Crystal; Case; Theory; Remark; Result
solid Al2(NHtBu)2Cl4; molecular crystal, P21/c symmetry, primitive-cell Z = 2, hypothetical structure with the Ga analogue as template; r2SCAN+rVV10//rev-vdW-DF2; "the same calculation in rev-vdW-DF2 missed its lab check on differences between like compounds; melting and decomposition are ignored; a very soft mode may overstate the entropy and pressure"; "log10 of the 25 °C saturation vapor pressure in Pa -3.7; log10 of the 100 °C saturation vapor pressure in Pa 0.4; log10 of the 150 °C saturation vapor pressure in Pa 2.3; log10 of the 200 °C saturation vapor pressure in Pa 3.8; temperature at which the vapour pressure of the solid reaches 1 Torr 417 K"
solid Ga2(dmae)2(Me)4; molecular crystal, space group Pna21, hypothetical packing copied from the In analogue; r2SCAN-D4//rev-vdW-DF2; "the same calculation in rev-vdW-DF2 missed its lab check on differences between like compounds; melting and decomposition are ignored; this method overstates metal-organics' vapor pressures, on average over tenfold"; "log10 of the 25 °C saturation vapor pressure in Pa -0.8; log10 of the 50 °C saturation vapor pressure in Pa 0.6; log10 of the 100 °C saturation vapor pressure in Pa 2.9; log10 of the 150 °C saturation vapor pressure in Pa 4.6; temperature at which the vapour pressure of the solid reaches 1 Torr 355 K"
solid ZrF4; framework structure, space group P42/m, 8 formula units per primitive cell; PBE0-D4//rev-vdW-DF2; "the same calculation in rev-vdW-DF2 missed its lab check on differences between like compounds; melting and decomposition are ignored"; "log10 of the 25 °C saturation vapor pressure in Pa -19.2; log10 of the 400 °C saturation vapor pressure in Pa 0.3; log10 of the 450 °C saturation vapor pressure in Pa 1.4; log10 of the 500 °C saturation vapor pressure in Pa 2.3; temperature at which the vapour pressure of the solid reaches 1 Torr 763 K"
solid Sn(C4H10Se)2Cl4 (C4H10Se has SMILES CC[Se]CC); molecular crystal, space group P21/c, 2 formula units per primitive cell; r2SCAN-D4//rev-vdW-DF2; "the same calculation in rev-vdW-DF2 missed its lab check on differences between like compounds; melting and decomposition are ignored; this method overstates metal-organics' vapor pressures, on average over tenfold"; "log10 of the 25 °C saturation vapor pressure in Pa -5.7; log10 of the 175 °C saturation vapor pressure in Pa 2.5; log10 of the 225 °C saturation vapor pressure in Pa 4.1; log10 of the 275 °C saturation vapor pressure in Pa 5.4; temperature at which the vapour pressure of the solid reaches 1 Torr 438 K"
Co2(CO)8 (solid); crystal of discrete molecules packed in P21/m, 4 f.u. in the primitive cell; rev-vdW-DF2; "this method missed its lab check on differences between like compounds; melting and decomposition are ignored; this method overstates metal-organics' vapor pressures, on average over tenfold; this functional's sublimation energies depend on the pseudopotentials"; "log10 of the -50 °C saturation vapor pressure in Pa -1.7; log10 of the 0 °C saturation vapor pressure in Pa 1.8; log10 of the 25 °C saturation vapor pressure in Pa 3.1; log10 of the 50 °C saturation vapor pressure in Pa 4.2; temperature at which the vapour pressure of the solid reaches 1 Torr 279 K"
W(C2H4)2(CO)4 (solid); molecular crystal, space group Aea2, 2 formula units per primitive cell; r2SCAN-D4//rev-vdW-DF2; "the same calculation in rev-vdW-DF2 missed its lab check on differences between like compounds; melting and decomposition are ignored; this method overstates metal-organics' vapor pressures, on average over tenfold"; "log10 of the -25 °C saturation vapor pressure in Pa 0.9; log10 of the 25 °C saturation vapor pressure in Pa 3.3; log10 of the 75 °C saturation vapor pressure in Pa 5.0; temperature at which the vapour pressure of the solid reaches 1 Torr 271 K"
solid Ga(C3H9As)I3 (C3H9As has SMILES C[As](C)C); molecular crystal, space group P-1; rev-vdW-DF2; "this method missed its lab check on differences between like compounds; melting and decomposition are ignored; this method overstates metal-organics' vapor pressures, on average over tenfold; this functional's sublimation energies depend on the pseudopotentials"; "log10 of the 25 °C saturation vapor pressure in Pa -3.1; log10 of the 100 °C saturation vapor pressure in Pa 0.7; log10 of the 150 °C saturation vapor pressure in Pa 2.5; log10 of the 200 °C saturation vapor pressure in Pa 3.9; temperature at which the vapour pressure of the solid reaches 1 Torr 411 K"
solid Hf(C11H19O2)4 (C11H19O2 has SMILES CC(C)C(=O)C=C([O-])CC(C)(C)C); crystal of discrete molecules packed in C2/c, 2 f.u. in the primitive cell; r2SCAN+rVV10//rev-vdW-DF2; "the same calculation in rev-vdW-DF2 missed its lab check on differences between like compounds; melting and decomposition are ignored; a very soft mode may overstate the entropy and pressure"; "log10 of the 25 °C saturation vapor pressure in Pa -13.6; log10 of the 200 °C saturation vapor pressure in Pa -0.4; log10 of the 250 °C saturation vapor pressure in Pa 1.7; log10 of the 300 °C saturation vapor pressure in Pa 3.4; temperature at which the vapour pressure of the solid reaches 1 Torr 534 K"
solid Fe(C5Me5)2; molecular crystal, space group Cmce, 2 formula units per primitive cell; r2SCAN-D4//rev-vdW-DF2; "the same calculation in rev-vdW-DF2 missed its lab check on differences between like compounds; melting and decomposition are ignored; this method overstates metal-organics' vapor pressures, on average over tenfold"; "log10 of the 25 °C saturation vapor pressure in Pa -1.6; log10 of the 125 °C saturation vapor pressure in Pa 2.7; log10 of the 175 °C saturation vapor pressure in Pa 4.0; log10 of the 225 °C saturation vapor pressure in Pa 5.1; temperature at which the vapour pressure of the solid reaches 1 Torr 382 K"
solid Al2(C4H10NO)2(Me)4 (C4H10NO has SMILES CNCCC[O-]); crystal of discrete molecules packed in P21/c, 2 f.u. in the primitive cell; r2SCAN+rVV10//rev-vdW-DF2; "the same calculation in rev-vdW-DF2 missed its lab check on differences between like compounds; melting and decomposition are ignored"; "log10 of the 25 °C saturation vapor pressure in Pa -5.6; log10 of the 100 °C saturation vapor pressure in Pa -1.1; log10 of the 150 °C saturation vapor pressure in Pa 1.0; log10 of the 200 °C saturation vapor pressure in Pa 2.6; temperature at which the vapour pressure of the solid reaches 1 Torr 456 K"
Ru(C6H4F3S)(C5H5) (solid); crystal of discrete molecules packed in P-1, 2 f.u. in the primitive cell; r2SCAN-D4//rev-vdW-DF2; "the same calculation in rev-vdW-DF2 missed its lab check on differences between like compounds; melting and decomposition are ignored; this method overstates metal-organics' vapor pressures, on average over tenfold"; "log10 of the 25 °C saturation vapor pressure in Pa 1.6; log10 of the 75 °C saturation vapor pressure in Pa 3.7; log10 of the 125 °C saturation vapor pressure in Pa 5.2; temperature at which the vapour pressure of the solid reaches 1 Torr 309 K"
solid Y(iPr-guan)3; crystal of discrete molecules packed in P-1, 2 f.u. in the primitive cell; r2SCAN-D4//rev-vdW-DF2; "the same calculation in rev-vdW-DF2 missed its lab check on differences between like compounds; melting and decomposition are ignored; this method overstates metal-organics' vapor pressures, on average over tenfold"; "log10 of the 25 °C saturation vapor pressure in Pa -3.9; log10 of the 150 °C saturation vapor pressure in Pa 2.7; log10 of the 200 °C saturation vapor pressure in Pa 4.3; log10 of the 250 °C saturation vapor pressure in Pa 5.7; temperature at which the vapour pressure of the solid reaches 1 Torr 409 K"
solid Zr(C8H16NO)4 (C8H16NO has SMILES CC(C)N=C([O-])C(C)(C)C); molecular crystal, space group Cc, 2 formula units per primitive cell; rev-vdW-DF2; "this method missed its lab check on differences between like compounds; melting and decomposition are ignored; this method overstates metal-organics' vapor pressures, on average over tenfold; this functional's sublimation energies depend on the pseudopotentials"; "log10 of the 25 °C saturation vapor pressure in Pa -9.4; log10 of the 200 °C saturation vapor pressure in Pa 0.8; log10 of the 250 °C saturation vapor pressure in Pa 2.5; log10 of the 300 °C saturation vapor pressure in Pa 3.8; temperature at which the vapour pressure of the solid reaches 1 Torr 512 K"
solid Zr(C9H19O4Si2)2(OSiMe3)2 (C9H19O4Si2 has SMILES C[Si](C)(C)OC(=O)C=C([O-])O[Si](C)(C)C); crystal of discrete molecules packed in C2/c, 2 f.u. in the primitive cell; PBE0-D4//rev-vdW-DF2; "the same calculation in rev-vdW-DF2 missed its lab check on differences between like compounds; melting and decomposition are ignored; this method overstates metal-organics' vapor pressures, on average over tenfold; the volume may be wrong, to judge by measurements"; "log10 of the 25 °C saturation vapor pressure in Pa -3.6; log10 of the 75 °C saturation vapor pressure in Pa 0.2; log10 of the 125 °C saturation vapor pressure in Pa 3.0; log10 of the 175 °C saturation vapor pressure in Pa 5.2; temperature at which the vapour pressure of the solid reaches 1 Torr 381 K"
solid Al2(C5H10N)2H4 (C5H10N has SMILES C1CC[N-]CC1); molecular crystal, space group P21/c, 2 formula units per primitive cell; r2SCAN+rVV10//rev-vdW-DF2; "the same calculation in rev-vdW-DF2 missed its lab check on differences between like compounds; melting and decomposition are ignored; a very soft mode may overstate the entropy and pressure"; "log10 of the 25 °C saturation vapor pressure in Pa -1.9; log10 of the 75 °C saturation vapor pressure in Pa 0.7; log10 of the 125 °C saturation vapor pressure in Pa 2.6; log10 of the 175 °C saturation vapor pressure in Pa 4.1; temperature at which the vapour pressure of the solid reaches 1 Torr 385 K"
solid Al2(OtBu)6; molecular crystal, space group P-1, 1 formula unit per primitive cell, hypothetical packing copied from the In analogue, an ordered model of a disordered crystal; r2SCAN-D4//rev-vdW-DF2; "the same calculation in rev-vdW-DF2 missed its lab check on differences between like compounds; melting and decomposition are ignored; this method overstates metal-organics' vapor pressures, on average over tenfold"; "log10 of the 25 °C saturation vapor pressure in Pa -1.1; log10 of the 100 °C saturation vapor pressure in Pa 2.8; log10 of the 150 °C saturation vapor pressure in Pa 4.7; log10 of the 200 °C saturation vapor pressure in Pa 6.1; temperature at which the vapour pressure of the solid reaches 1 Torr 357 K"
solid Si2Br6; molecular crystal, space group C2/m, 1 formula unit per primitive cell; r2SCAN-D4//rev-vdW-DF2; "the same calculation in rev-vdW-DF2 missed its lab check on differences between like compounds; melting and decomposition are ignored"; "log10 of the 25 °C saturation vapor pressure in Pa 2.5; log10 of the 75 °C saturation vapor pressure in Pa 4.2; log10 of the 125 °C saturation vapor pressure in Pa 5.5; temperature at which the vapour pressure of the solid reaches 1 Torr 289 K"
solid Al(hfac)3; molecular crystal, space group P21/c, 4 formula units per primitive cell, hypothetical packing copied from the Cr analogue; rev-vdW-DF2; "this method missed its lab check on differences between like compounds; melting and decomposition are ignored; this method overstates metal-organics' vapor pressures, on average over tenfold; a very soft mode may overstate the entropy and pressure; this functional's sublimation energies depend on the pseudopotentials"; "log10 of the -25 °C saturation vapor pressure in Pa -1.9; log10 of the 25 °C saturation vapor pressure in Pa 2.2; log10 of the 75 °C saturation vapor pressure in Pa 5.0; temperature at which the vapour pressure of the solid reaches 1 Torr 298 K"
solid Sc(acac)3; molecular crystal, space group Pbca, 8 formula units per primitive cell, hypothetical packing copied from the V analogue; rev-vdW-DF2; "this method missed its lab check on differences between like compounds; melting and decomposition are ignored; this method overstates metal-organics' vapor pressures, on average over tenfold; a very soft mode may overstate the entropy and pressure; this functional's sublimation energies depend on the pseudopotentials"; "log10 of the 25 °C saturation vapor pressure in Pa -3.8; log10 of the 75 °C saturation vapor pressure in Pa -0.4; log10 of the 125 °C saturation vapor pressure in Pa 2.1; log10 of the 175 °C saturation vapor pressure in Pa 4.1; temperature at which the vapour pressure of the solid reaches 1 Torr 398 K"
solid Mg(C5H5)2; molecular crystal, space group P21/c, 2 formula units per primitive cell, hypothetical packing copied from the Fe analogue; r2SCAN+rVV10//rev-vdW-DF2; "the same calculation in rev-vdW-DF2 missed its lab check on differences between like compounds; melting and decomposition are ignored; a very soft mode may overstate the entropy and pressure"; "log10 of the 0 °C saturation vapor pressure in Pa -1.0; log10 of the 25 °C saturation vapor pressure in Pa 0.3; log10 of the 50 °C saturation vapor pressure in Pa 1.3; log10 of the 100 °C saturation vapor pressure in Pa 3.1; temperature at which the vapour pressure of the solid reaches 1 Torr 344 K"
TiBr4 (solid); molecular crystal, space group Pa-3, 8 formula units per primitive cell; r2SCAN+rVV10//rev-vdW-DF2; "the same calculation in rev-vdW-DF2 missed its lab check on differences between like compounds; melting and decomposition are ignored"; "log10 of the -50 °C saturation vapor pressure in Pa -0.2; log10 of the 0 °C saturation vapor pressure in Pa 2.3; log10 of the 25 °C saturation vapor pressure in Pa 3.2; log10 of the 50 °C saturation vapor pressure in Pa 4.0; temperature at which the vapour pressure of the solid reaches 1 Torr 269 K"
Ga(C7H13N)Cl2H in the solid state (where C7H13N has the SMILES string C1CN2CCC1CC2); molecular crystal, space group Pbcm, 4 formula units per primitive cell; r2SCAN-D4//rev-vdW-DF2; "the same calculation in rev-vdW-DF2 missed its lab check on differences between like compounds; melting and decomposition are ignored; this method overstates metal-organics' vapor pressures, on average over tenfold"; "log10 of the 25 °C saturation vapor pressure in Pa -2.4; log10 of the 100 °C saturation vapor pressure in Pa 1.1; log10 of the 150 °C saturation vapor pressure in Pa 2.7; log10 of the 200 °C saturation vapor pressure in Pa 4.0; temperature at which the vapour pressure of the solid reaches 1 Torr 403 K"
solid Al(C7H13N2)(Me)2 (C7H13N2 has SMILES CN=C(C)C=C(C)[N-]C); molecular crystal, space group Pmmn, 2 formula units per primitive cell; r2SCAN+rVV10//rev-vdW-DF2; "the same calculation in rev-vdW-DF2 missed its lab check on differences between like compounds; melting and decomposition are ignored"; "log10 of the 25 °C saturation vapor pressure in Pa -1.9; log10 of the 50 °C saturation vapor pressure in Pa -0.5; log10 of the 100 °C saturation vapor pressure in Pa 1.7; log10 of the 150 °C saturation vapor pressure in Pa 3.3; temperature at which the vapour pressure of the solid reaches 1 Torr 386 K"
solid Ni(C4H10O2PS2)2 (C4H10O2PS2 has SMILES CCOP(=S)([S-])OCC); crystal of discrete molecules packed in P21/c, 2 f.u. in the primitive cell; rev-vdW-DF2; "this method missed its lab check on differences between like compounds; melting and decomposition are ignored; this method overstates metal-organics' vapor pressures, on average over tenfold; a very soft mode may overstate the entropy and pressure; this functional's sublimation energies depend on the pseudopotentials"; "log10 of the 25 °C saturation vapor pressure in Pa -7.2; log10 of the 125 °C saturation vapor pressure in Pa -0.3; log10 of the 175 °C saturation vapor pressure in Pa 1.9; log10 of the 225 °C saturation vapor pressure in Pa 3.8; temperature at which the vapour pressure of the solid reaches 1 Torr 453 K"